First-principles data

Calculations on SiH(NMe2)3 adsorbed on α-cristobalite SiO2(101) with 4.9 single silanols per nm² (coverage 0.61 per nm², intact) with r2SCAN+rVV10 yield a distortion energy of the surface on adsorption of 0.23 eV, an adsorbate deformation energy of 0.10 eV, an adsorbate-surface interaction energy E_int at the adsorbed geometry of -1.29 eV and an Ec^nl contribution to E_ads of -0.49 eV. With r2SCAN+rVV10, we obtain for atomic F adsorbed on bare Cu(111) (coverage 1.14 per nm²) a distortion energy of the surface on adsorption of 0.09 eV, an adsorbate-surface interaction energy E_int at the adsorbed geometry of -4.14 eV, an Ec^nl contribution to E_ads of -0.08 eV, a change in vibrational zero-point energy (ZPE) due to adsorption of 0.04 eV and a highest normal-mode wavenumber of the adsorbate in the harmonic approximation of 373 cm⁻¹. With r2SCAN+rVV10, we obtain for pyrrole adsorbed on bare cubic TaN(100), distorted (molecularly adsorbed at 0.65 per nm²) (remark: the thin slab distorts; the surface is metastable, as it has a lower form) a distortion energy of the surface on adsorption of 0.82 eV, an adsorbate deformation energy of 3.25 eV, an adsorbate-surface interaction energy E_int at the adsorbed geometry of -6.09 eV and an Ec^nl contribution to E_ads of -0.54 eV. With r2SCAN+rVV10, we obtain for thiophene adsorbed on amorphous Si2N2O with 1.7 NH2, 3.4 OH and 3.4 NH per nm² (molecularly adsorbed at 0.85 per nm²) (remark: one small patch, and a learned potential made the glass; the surface is metastable, as it has a lower form) a distortion energy of the surface on adsorption of 0.01 eV, an adsorbate deformation energy of 0.00 eV, an adsorbate-surface interaction energy E_int at the adsorbed geometry of -0.53 eV and an Ec^nl contribution to E_ads of -0.28 eV. Calculations on CoCp2 adsorbed on Si(100)-(2×1), with one OH and one H on each dimer, and every OH on the same side of the row (molecularly adsorbed at 0.85 per nm²) with r2SCAN+rVV10 (remark: the gap nearly closes, so it's sensitive to the cell and method) yield a distortion energy of the surface on adsorption of 0.05 eV, an adsorbate deformation energy of 0.01 eV, an adsorbate-surface interaction energy E_int at the adsorbed geometry of -0.69 eV and an Ec^nl contribution to E_ads of -0.41 eV. Calculations on SiMe3(NMe2) adsorbed on Si0.5Ge0.5(100), with OH on each dimer's Si and H on its Ge, on alternate sides of the row (coverage 0.82 per nm², intact) with r2SCAN+rVV10 (remark: one random arrangement of the alloy) yield a distortion energy of the surface on adsorption of 0.13 eV, an adsorbate deformation energy of 0.03 eV, an adsorbate-surface interaction energy E_int at the adsorbed geometry of -1.02 eV and an Ec^nl contribution to E_ads of -0.33 eV. With r2SCAN+rVV10, we obtain for XeF2/α-Al2O3(0001) (clean surface) (molecularly adsorbed at 0.73 per nm²) (remark: at best metastable, as a reacted form is lower in r2SCAN+rVV10) a distortion energy of the surface on adsorption of 0.55 eV, an adsorbate deformation energy of 0.44 eV, an adsorbate-surface interaction energy E_int at the adsorbed geometry of -2.51 eV, an Ec^nl contribution to E_ads of -0.25 eV, a change in vibrational zero-point energy (ZPE) due to adsorption of 0.02 eV and a highest normal-mode wavenumber of the adsorbate in the harmonic approximation of 614 cm⁻¹. With r2SCAN+rVV10, we obtain for BuSH adsorbed on β-Si3N4(0001) with 6.0 NH2 and 6.0 NH per nm² (molecularly adsorbed at 0.67 per nm²) a distortion energy of the surface on adsorption of 0.01 eV, an adsorbate deformation energy of 0.01 eV, an adsorbate-surface interaction energy E_int at the adsorbed geometry of -0.54 eV and an Ec^nl contribution to E_ads of -0.30 eV. With r2SCAN+rVV10, we obtain for SiHMe3 adsorbed on Ru(0001), with a quarter layer of O in hcp hollows (2×2) (molecularly adsorbed at 0.99 per nm²) (remark: at best metastable, as a reacted form is lower in r2SCAN+rVV10) a distortion energy of the surface on adsorption of 0.02 eV, an adsorbate deformation energy of 0.10 eV, an adsorbate-surface interaction energy E_int at the adsorbed geometry of -1.49 eV and an Ec^nl contribution to E_ads of -0.48 eV. With r2SCAN+rVV10, we obtain for SiH4 adsorbed on graphite(0001) (molecularly adsorbed at 0.77 per nm²) a distortion energy of the surface on adsorption of 0.00 eV, an adsorbate deformation energy of 0.00 eV, an adsorbate-surface interaction energy E_int at the adsorbed geometry of -0.23 eV, an Ec^nl contribution to E_ads of -0.14 eV, a change in vibrational zero-point energy (ZPE) due to adsorption of 0.03 eV and a highest normal-mode wavenumber of the adsorbate in the harmonic approximation of 2234 cm⁻¹. With r2SCAN+rVV10, we obtain for HBr adsorbed on bare TiN(100) (coverage 0.86 per nm², intact) (remark: the program warned about an electronic state; at best metastable, as a reacted form is lower in r2SCAN+rVV10) a distortion energy of the surface on adsorption of 0.00 eV, an adsorbate deformation energy of 0.00 eV, an adsorbate-surface interaction energy E_int at the adsorbed geometry of -0.30 eV, an Ec^nl contribution to E_ads of -0.15 eV, a change in vibrational zero-point energy (ZPE) due to adsorption of 0.03 eV and a highest normal-mode wavenumber of the adsorbate in the harmonic approximation of 2506 cm⁻¹. Calculations on BCl3 on 1L h-BN, free-standing (molecularly adsorbed at 0.74 per nm²) with r2SCAN+rVV10 yield a distortion energy of the surface on adsorption of 0.00 eV, an adsorbate deformation energy of 0.00 eV, an adsorbate-surface interaction energy E_int at the adsorbed geometry of -0.36 eV, an Ec^nl contribution to E_ads of -0.23 eV, a change in vibrational zero-point energy (ZPE) due to adsorption of 0.01 eV and a highest normal-mode wavenumber of the adsorbate in the harmonic approximation of 944 cm⁻¹. With r2SCAN+rVV10, we obtain for atomic O adsorbed on GaN(0001), with H on three in four of the top Ga atoms (surface concentration 0.95E14 cm-2) (remark: the slab has an unscreened polarization field; at best metastable, as a reacted form is lower in r2SCAN+rVV10; a bond of the surface opens) a distortion energy of the surface on adsorption of 1.71 eV, an adsorbate-surface interaction energy E_int at the adsorbed geometry of -3.82 eV, an Ec^nl contribution to E_ads of -0.11 eV, a change in vibrational zero-point energy (ZPE) due to adsorption of 0.08 eV and a highest normal-mode wavenumber of the adsorbate in the harmonic approximation of 803 cm⁻¹. With r2SCAN+rVV10, we obtain for tBuNH2 adsorbed on bare Rh(111) (coverage 1.01 per nm², intact) a distortion energy of the surface on adsorption of 0.09 eV, an adsorbate deformation energy of 0.07 eV, an adsorbate-surface interaction energy E_int at the adsorbed geometry of -1.82 eV and an Ec^nl contribution to E_ads of -0.50 eV. With r2SCAN+rVV10, we obtain for SF4/hydroxylated m-HfO2(-111), OH density 2.3 nm⁻² terminal and 2.3 nm⁻² bridging (molecularly adsorbed at 0.76 per nm²) (remark: partly dissociated, with a bond stretched by over 18%; at best metastable, as a reacted form is lower in r2SCAN+rVV10) a distortion energy of the surface on adsorption of 0.69 eV, an adsorbate deformation energy of 1.13 eV, an adsorbate-surface interaction energy E_int at the adsorbed geometry of -3.09 eV, an Ec^nl contribution to E_ads of -0.27 eV, a change in vibrational zero-point energy (ZPE) due to adsorption of 0.02 eV and a highest normal-mode wavenumber of the adsorbate in the harmonic approximation of 842 cm⁻¹. With r2SCAN+rVV10, we obtain for TiI4 adsorbed on bare Ge(100), with buckled dimers (p(2×2)) (coverage 0.78 per nm², intact) (remark: the gap nearly closes, so it's sensitive to the cell and method) a distortion energy of the surface on adsorption of 0.75 eV, an adsorbate deformation energy of 1.55 eV, an adsorbate-surface interaction energy E_int at the adsorbed geometry of -4.35 eV, an Ec^nl contribution to E_ads of -0.59 eV, a change in vibrational zero-point energy (ZPE) due to adsorption of 0.00 eV and a highest normal-mode wavenumber of the adsorbate in the harmonic approximation of 310 cm⁻¹. Calculations on atomic N adsorbed on bare Cu2O(111) (coverage 0.81 per nm²) with r2SCAN+rVV10 (remark: distant slab atoms move, so it may depend on the cell's size; the surface is metastable, as it has a lower form) yield a distortion energy of the surface on adsorption of 0.99 eV, an adsorbate-surface interaction energy E_int at the adsorbed geometry of -3.61 eV, an Ec^nl contribution to E_ads of -0.10 eV, a change in vibrational zero-point energy (ZPE) due to adsorption of 0.10 eV and a highest normal-mode wavenumber of the adsorbate in the harmonic approximation of 654 cm⁻¹. Calculations on adsorbed WF6 on amorphous InGaZnO4 at an OH coverage of 6.9 groups per nm² (molecularly adsorbed at 0.86 per nm²) with r2SCAN+rVV10 (remark: one small patch, and a learned potential made the glass; the surface is metastable, as it has a lower form; a bond of the surface opens) yield a distortion energy of the surface on adsorption of 3.97 eV, an adsorbate deformation energy of 4.17 eV, an adsorbate-surface interaction energy E_int at the adsorbed geometry of -10.34 eV and an Ec^nl contribution to E_ads of -0.40 eV. With r2SCAN+rVV10, we obtain for EtOH adsorbed on bare bixbyite In2O3(111) (molecularly adsorbed at 0.56 per nm²) a distortion energy of the surface on adsorption of 0.09 eV, an adsorbate deformation energy of 0.06 eV, an adsorbate-surface interaction energy E_int at the adsorbed geometry of -1.39 eV and an Ec^nl contribution to E_ads of -0.26 eV. Calculations on SiH3(NMe2) adsorbed on bare In0.5Ga0.5As(110) (molecularly adsorbed at 0.69 per nm²) with r2SCAN+rVV10 (remark: the alloy is an ordered stand-in) yield a distortion energy of the surface on adsorption of 0.13 eV, an adsorbate deformation energy of 0.19 eV, an adsorbate-surface interaction energy E_int at the adsorbed geometry of -1.34 eV and an Ec^nl contribution to E_ads of -0.37 eV. With r2SCAN+rVV10, we obtain for SiH3(NMe2) adsorbed on hydroxylated β-Ga2O3(010), with 5.8 terminal OH and 5.8 bridging OH per nm² (molecularly adsorbed at 0.73 per nm²) a distortion energy of the surface on adsorption of 0.05 eV, an adsorbate deformation energy of 0.03 eV, an adsorbate-surface interaction energy E_int at the adsorbed geometry of -0.84 eV and an Ec^nl contribution to E_ads of -0.33 eV. With r2SCAN+rVV10, we obtain for SiMe2(NMe2)2 adsorbed on bare W(110) (molecularly adsorbed at 0.88 per nm²) (remark: at best metastable, as a reacted form is lower in r2SCAN+rVV10) a distortion energy of the surface on adsorption of 0.25 eV, an adsorbate deformation energy of 0.89 eV, an adsorbate-surface interaction energy E_int at the adsorbed geometry of -3.07 eV and an Ec^nl contribution to E_ads of -0.99 eV. With r2SCAN+rVV10, we obtain for SiMe3(NEt2) adsorbed on bare RuO2(110) (molecularly adsorbed at 0.85 per nm²) (remark: the slab's magnetism is unchecked; the slab's magnetism is probably much exaggerated; at best metastable, as a reacted form is lower in r2SCAN+rVV10) a distortion energy of the surface on adsorption of 0.09 eV, an adsorbate deformation energy of 0.37 eV, an adsorbate-surface interaction energy E_int at the adsorbed geometry of -2.07 eV and an Ec^nl contribution to E_ads of -0.74 eV. With r2SCAN+rVV10, we obtain for CH4 on clean Al(111) (molecularly adsorbed at 0.91 per nm²) a distortion energy of the surface on adsorption of 0.00 eV, an adsorbate deformation energy of 0.00 eV, an adsorbate-surface interaction energy E_int at the adsorbed geometry of -0.12 eV, an Ec^nl contribution to E_ads of -0.07 eV, a change in vibrational zero-point energy (ZPE) due to adsorption of 0.01 eV and a highest normal-mode wavenumber of the adsorbate in the harmonic approximation of 3141 cm⁻¹.